reaction Ir(MeCp)(chd)* → Ir(chd)* + (MeCp)* on Ir(111) precovered with 5.6 CO per nm², 1.61 nm² cell, chd: 1,3-cyclohexadiene by rev-vdW-DF2 (remark: this method puts whole depositions too far uphill; includes a transfer of charge that depends on the cell, and is probably overstated) => reaction energy (each species adsorbed separately) -2.68 eV
Ge(110) with one F bonded to every outermost Ge atom, etch step (*Ge)(*GeF)GeF2 + H(g) → (*Ge)GeHF2 + *GeF• (H• breaking the Ge-Ge chain bond; once the site has reacted with 1 F2), 1.36 nm² cell by HSE06-D3(BJ)//r2SCAN+rVV10 with a ωB97M-V cluster correction (remark: not checked against measurements) => reaction energy (from the separated reactants to the product) -1.52 eV